First-principles data

Within r2SCAN, Ti2Pd3Al (P2/m) is found to have a net spin moment of 0.27 Bohr magnetons per atom.